DFT results

HSE06 on r2SCAN geometries gives an In atom (neighbours O at 2.12, 2.15, 2.16, 2.20, 2.22 and 2.26 Å; nearest metal Ga at 3.09 Å; 4.85 Å from the defect) at an O vacancy holding one H (charge 0; as H on metal; the missing O was bonded to 1 In and 2 Ga; nearest metals Ga at 1.9 Å, In at 2.2 Å, Ga at 2.3 Å, Ga at 3.1 Å and Ga at 3.5 Å) in amorphous In-Ga mixed oxide with a molar In-to-Ga ratio of 1:5 (remark: not checked against measurements; a learned potential made the glass; this method's Ga and In couplings were 30 to 70% too small in two measured radicals; the isotropic part lacks core polarization; this form is never the stable one in HSE06) an isotropic part of the ¹¹⁵In hyperfine tensor of 81.2 MHz, a ¹¹⁵In hyperfine coupling tensor principal component (smallest in magnitude) of 78.9 MHz, a ¹¹⁵In A-tensor principal value (middle by absolute value) of 79.2 MHz and a ¹¹⁵In hyperfine coupling tensor principal component (largest in magnitude) of 85.5 MHz.